First-principles data

Task: estimate the r2SCAN+rVV10 result for hexagonal Ba1 C1 F1 Li1 O3 (space group #174).
Answer: formation enthalpy -2.65 eV per atom

Task: estimate the r2SCAN+D4 result for kermesite (Sb2OS2).
Answer: formation enthalpy -0.65 eV per atom

Q: What does DFT (r2SCAN) give for tetragonal Sc2 Sn7 (space group #119)?
A: The formation enthalpy is -0.27 eV per atom.

Q: What does r2SCAN+rVV10 give for monoclinic As2 B1 Cs2 Na1 (space group #12)?
A: The formation enthalpy is -0.46 eV per atom.